Calculated properties

LC-ωPBE-D3(BJ)/SMD//B3LYP-D4 predicts that the aqueous cleavage of the Ge-H bond of Ge(SiH3)2(OH)-H (a cluster model of SiGe) by OH⁻ (3 further explicit waters, etchant at 1 mol/L, associative path) (remark: this method missed its lab check) has a Gibbs energy change ΔG for forming the prereaction complex from the separated reactants at 25 °C of 12.4 kJ mol⁻¹, a G(TS1) − G(separated reactants) for Ge–O bond formation with H transfer at 25 °C of 37.7 kJ mol⁻¹, a ΔG for forming the first intermediate, an adduct, from the separate reactants at 25 °C of 38.2 kJ mol⁻¹, a ΔG(IM2) relative to isolated reactants (bond cleaved, new group on central atom, T = 25 °C) of 98.2 kJ mol⁻¹, a ΔG(TS3, H transfer) vs. separated reactants at 25 °C of 99.1 kJ mol⁻¹ and a ΔG$_{PC}$ relative to isolated reactants (T = 25 °C) of 10.8 kJ mol⁻¹.

r2SCAN-D4/SMD//B3LYP-D4 with no outer waters gives the aqueous half-reaction [Sn(HPO4)(OH)4(H2O)]²⁻ + 2 H⁺ + 2 e⁻ ⇌ [Sn(HPO4)(OH)2]²⁻ + 3 H2O (ligand, in any protonation state: phosphate) (remark: the same calculation in ωB97M-V/SMD missed its lab check; the method's mean absolute error on like measurements is 0.26 V) an E⁰ vs. standard hydrogen electrode of 0.06 V.

harmonic transition-state theory on RPBE//rev-vdW-DF2 gives the dissociation of adsorbed SiHOCH$_3$ into adsorbed CH$_3$O and SiH on the Si-terminated NbSi$_2$(10-12) surface (remark: the surface itself rearranges) a base-10 logarithm of the forward reaction rate constant in s⁻¹ at 200 °C of 9.3, a base-10 logarithm of the forward reaction rate constant in s⁻¹ at 300 °C of 9.9 and a base-10 logarithm of the forward reaction rate constant in s⁻¹ at 400 °C of 10.2.

rev-vdW-DF2 predicts that CH$_2$CHCHCH$_2$ overlayer on Mo(110) (in-plane cell area 1.12 nm²) has a work function of the adsorbate-covered surface at 0.9 per nm² of 4.28 eV, an average QTAIM (Bader) charge per adsorbate at 0.9 nm⁻² of -1.16 e, a work function of the adsorbate-covered surface at 1.8 per nm² of 3.86 eV, an average QTAIM (Bader) charge per adsorbate at 1.8 nm⁻² of -1.16 e, a work function of the adsorbate-covered surface at 2.7 per nm² of 3.52 eV and an average QTAIM (Bader) charge per adsorbate at 2.7 nm⁻² of -1.15 e.

RPBE-D3(0) on r2SCAN+rVV10 geometries predicts that an isolated P atom on suspended pristine monolayer h-BN (remark: barely checked against measurements) has an E$_{bind}$ at the global-minimum site (free-atom reference, bound states positive) of 0.14 eV.

one-shot HSE06 on r2SCAN+rVV10 orbitals and geometries predicts that a free-standing (100) film of 6 cation layers cut from non-polar orthorhombic (Pbcn) HfO2 (indexed on a 4.9 × 5.7 × 5.2 Å cell, at -3% biaxial strain, bare) (remark: not checked against measurements) has a relative energy of the identically strained bulk counterpart (unstrained monoclinic P21/c bulk taken as zero) of 114.5 meV per cation.

LAK + Boltzmann transport with a constant mean free path gives CuBe2 (space group Fd-3m) (r2SCAN structure) (remark: not checked against measurements) a three-axis average of the transverse orbital MR at a field-mean free path product of 100 T nm of 1.3 %, a three-axis average of the transverse orbital MR at a field-mean free path product of 1000 T nm of 37 %, an orbital contribution to the longitudinal magnetoresistance at Bλ = 100 T nm, averaged over x, y and z of 0.61 % and an orbital contribution to the longitudinal magnetoresistance at Bλ = 1000 T nm, averaged over x, y and z of 9.8 %.

B3LYP-D4/C-PCM gives the first transition state in the aqueous oxidation of the Si-Si bond of Si(OH)2F-SiH3 (a cluster model of silicon) by H2O2 (3 further explicit waters, etchant at 1 mol/L, multistep oxidation; at this point: Si-O forms and H transfer) a d(Si–Si) for the bond to the leaving group of 2.345 Å, an unsigned wavenumber of the imaginary mode of 325 cm^-1, a forming Si–O bond distance of 1.971 Å and an angle of the bond being formed to the leaving-group bond of 89 degrees.

DLPNO-CCSD(T)/CBS//B3LYP-D4 plus ωB97M-V/SMD solvation gives the aqueous cleavage of the Si-O bond of Si(CH3)3-OH (a cluster model of a low-k organosilicate) by HF2⁻ (3 further explicit waters, etchant at 1 mol/L, direct path with no adduct) (remark: this method missed its lab check; the change with temperature is unreliable) a log10 of the Eyring rate constant per bond (s⁻¹) at 80 °C and 1 M etchant of -0.7.

B3LYP-D4/C-PCM gives aqueous [P(O)(OH)2-OP(O)2(OH)]⁻ (before any attack on the bond shown by the dash) a P–O_LG distance (LG: leaving group) of 1.592 Å.

rev-vdW-DF2//r2SCAN+rVV10 gives the ligand transfer F* + HI → I* + HF, which hands I to a top Zr atom (originally bonded to 5 F and 3 O) on ZrO$_2$(-111) (monoclinic, fluorinated surface, 18.0 F/nm²) (surface area of 1.33 nm² per cell) (remark: r2SCAN+rVV10 missed its lab check on barriers; a lower path may exist; the starting site has a lower form; the surface is metastable, as it has a lower form) a ΔE‡ relative to the adsorbed state of 0.99 eV, a transition state energy with respect to the separated reactants of 0.71 eV, a backward barrier from the adsorbed product state of 0.36 eV and a max_(i<j) (E$_j$ − E$_i$) along the reaction path, including desorption of 0.99 eV.

DFT (r2SCAN) gives the (111) lamella of four hexagonal-stacked layers in Se1 Zn1 (space group F-43m, cubic) (both interfaces combined) (remark: not checked against measurements) a planar fault energy of 38.4 mJ/m² and an unrelaxed fault energy of 39.4 mJ/m².

DFT (r2SCAN) gives the Σ3 (112)[1-10] symmetric tilt grain boundary in bcc W a distance from the centre of the largest interstitial void to the nearest atomic nucleus of 1.97 Å.

PBE0-D3(BJ) predicts that the gas-phase reaction Mo(NMe2)5 → MoH(NMe2)4 + MeN=CH2 (remark: not checked against measurements) has a reaction enthalpy at 298 K of 130.3 kJ mol⁻¹ and an entropy change of the reaction at 298 K and 1 bar of 198 J/(mol K).

DFT (r2SCAN) predicts that an O atom (neighbours Ga at 1.84 Å (which has 4 O), Ga at 1.85 Å (4 O), In at 2.16 Å (5 O); 2.94 Å from the defect) at an O vacancy (charge 0; the missing O was bonded to 2 Ga and 1 Zn; nearest metals Zn at 1.4 Å, Ga at 1.7 Å, Ga at 2.8 Å, Ga at 3.6 Å and In at 3.7 Å) in reduced-density amorphous InGaZnO$_4$ (ρ = 5.24 g cm⁻³) (remark: not checked against measurements; a learned potential made the glass; with the core hole its sign may differ) has an initial-state ΔBE(O 1s) vs. the O mean in the defect-free film of 0.62 eV and an initial-state ΔBE(O 1s) vs. the same atom without the defect of 0.33 eV.

LAK on r2SCAN geometries predicts that an In atom (bonded to 7 O; 3.59 Å from the defect) at an O vacancy (charge 0; the missing O was bonded to 3 In; nearest metals In at 1.5 Å, In at 1.8 Å, In at 3.0 Å, In at 3.6 Å and In at 3.7 Å) in a-In$_2$O$_3$ (remark: such values missed their lab check, which had only other elements; a learned potential made the glass) has a ¹¹⁵In C_Q of -115 MHz.

DFT (PBEsol) gives disorder due to antisite defects in Si2 W1 (space group I4/mmm, tetragonal) (chemical long-range order 0.50 on a scale from 0 for random to 1 for ordered) (remark: the lattice partly rebuilt itself on relaxing; a cell changed shape, which a film might not allow) a closest W···W contact of 2.51 Å, a shortest W–Si distance of 2.39 Å and a closest Si···Si contact of 2.31 Å.

DFT (r2SCAN) gives t-phase Hf$_{0.5}$Zr$_{0.5}$O$_2$ (space group P42/nmc) with 3.12 cation% Ti (fully relaxed, single Zr$_{16}$Hf$_{15}$TiO$_{64}$ SQS) (remark: not checked against measurements) a calculated energy band gap (counting any defect levels) of 3.93 eV.

TASK predicts that a Si monovacancy near the interface between Si$_3$N$_4$ and Si(001) (3.8 Å into Si from interface 2, 4-fold Si-coordinated site) (remark: one site in one model; includes a wider rearrangement of the stack; the same calculation in HSE06 missed its lab check) has a (0/-1) charge transition level above the Si VBM of 0.49 eV.

r2SCAN + T-matrix and Boltzmann transport predicts that a substitutional antimony impurity (SbSi) in c-Si (defect charge +1, carrier-phonon scattering not included) (remark: this method missed its lab check on dopants that give free carriers) has a κ$_L$ at room temperature with 1 × 10¹⁷ defects/cm³ of 164 W/m-K, a κ$_L$ at room temperature with 1 × 10¹⁸ defects/cm³ of 158 W/m-K, a κ$_L$ at room temperature with 1 × 10¹⁹ defects/cm³ of 133 W/m-K, a lattice thermal conductivity (LTC) with 1 × 10^20 defects/cm^3 at room temperature of 75.0 W/m-K and a lattice thermal conductivity (LTC) with 1 × 10^21 defects/cm^3 at room temperature of 25.1 W/m-K.

ωB97M-V//ωB97X-D3(BJ) predicts that the IrS$_2$ + S⁺ dissociation channel of the isolated, rearranged IrS$_3$⁺ ion (remark: not checked against measurements; unsure, as CCSD(T) disagrees; spin-contaminated; lacks the spin-orbit correction) has a dissociation energy D_0 of 5.46 eV.

scalar-relativistic PBE0 gives an isolated pair of neutral Mg and As atoms (lowest electronic state found, head-on collision, by centre-of-mass energy) (remark: not checked against measurements) a r$_{min}$ at 1000 eV of 0.4614 Å and a r$_{min}$ at 3000 eV of 0.3053 Å.

optB88-vdW//rev-vdW-DF2 gives the dissociation of adsorbed CH$_2$C(O)CH$_2$O into adsorbed CH$_2$C(O)CHO and H on Cu(111) (remark: the same calculation in rev-vdW-DF2 missed its lab check) an activation energy (E$_a$) relative to the adsorbed reactant state of 1.09 eV.

binary-encounter-Bethe (BEB) theory on Hartree-Fock orbitals with an ωB97M-V threshold gives gaseous SiH3Ph (name: phenylsilane) (remark: not checked against measurements) a σ$_{ion}$ (total, electron impact, 70 eV) of 16.5 Å², a σ$_{ion}$ (total, electron impact, 100 eV) of 15.9 Å², a σ$_{ion}$ (total, electron impact, 200 eV) of 12.4 Å², a σ$_{ion}$ (total, electron impact, 500 eV) of 7.17 Å² and a σ$_{ion}$ (total, electron impact, 1000 eV) of 4.32 Å².

PBE0-D3(BJ)//ωB97X-D3(BJ) gives the formation of the IrOF$_3$⁺/F⁻ ion pair in electron collisions with free IrOF$_4$ molecules (remark: not checked against measurements) a 0 K thermochemical limit for the reaction of 10.64 eV.

DFT (r2SCAN) predicts that ZrO$_2$ in the tetragonal P42/nmc structure with Gd replacing 12.5% of the cations and F replacing 6.25% of the anions (fully relaxed, single Zr$_{28}$Gd$_4$O$_{60}$F$_4$ SQS) (remark: the same calculation in r2SCAN+rVV10 missed its lab check; the tetragonal cell is distorted, and is tetragonal only on average) has an orientationally averaged static dielectric constant, clamped cell of 43.6, an ε$_{min}$^S (static, smallest principal value) of 21.0, an intermediate principal clamped static permittivity ε^S of 51.4 and a highest principal static relative permittivity at constant strain of 58.5.

PBEsol ΔSCF on r2SCAN+rVV10 geometries gives a Si atom (in C3H9Si; bonded to 3 C, and to Ir of the surface) of reacted SiHMe3 (split into C3H9Si (on Ir) and H (on Ir)) on pristine Ir(111) (areal coverage of 0.98 per square nanometer) (remark: not checked against measurements; other products may be lower) a core-level Si 2p3/2 binding-energy shift (relative to Si bonded to H and 3 C in gaseous SiHMe3, after adding the adsorbate-free surface's work function) of -1.31 eV.

DFT (PBEsol) predicts that a single Cu adatom on Al(100) (remark: the same calculation in r2SCAN+rVV10 missed its lab check on metal adatoms) has an adsorption energy relative to the free atom (negative = bound) of -4.006 eV.

r2SCAN on r2SCAN+rVV10 geometries predicts that a surface Al atom (bonded to H and 3 N; 0.1 Å above the adsorbate-free surface's top heavy atom) beside reacted H2 (split into H (on N) and H (on Al)) on pristine AlN(10-10) (areal coverage of 1.08 per square nanometer) (remark: other products may be lower) has an atoms-in-molecules (AIM) charge on Al in the ground state of 2.35 e and a final-state Bader charge of Al, including the core-hole charge of 2.52 e.

r2SCAN with semicore states gives an O atom (bonded to 2 In and 2 Zn at 1.98 to 2.19 Å) in amorphous InZnO_x (In/Zn = 2/1) (undefected host, quenched structure no. 2) (remark: such values missed their lab check; a learned potential made the glass) a ¹⁷O C_Q of 2.10 MHz.

DFT (PBEsol) predicts that aluminum in an interstitial position (Al$_{\mathrm{i}}$) in anatase TiO$_2$ (space group I4$_1$/amd, tetragonal) (at the energy minimum of the migration path) (remark: not checked against measurements) has a lowest of the three principal elastic dipole components, charge +3, Fermi level pinned to the VBM (positive = lattice dilation) of 10.5 eV, an intermediate principal value of the elastic dipole tensor (positive = expansive) for charge state +3, Fermi level at the VBM of 14.7 eV and a maximum eigenvalue of the elastic dipole tensor P$_{ij}$ for q = +3 and E$_F$ = E$_{VBM}$ (positive = expansive) of 16.2 eV.

hybrid DFT (HSE06) predicts that ZrO$_2$ in the tetragonal P42/nmc structure with Ta replacing 6.25% of the cations and N replacing 3.12% of the anions (fully relaxed, single Zr$_{30}$Ta$_2$O$_{62}$N$_2$ SQS) (remark: not checked against measurements) has a calculated energy band gap (counting any defect levels) of 5.22 eV.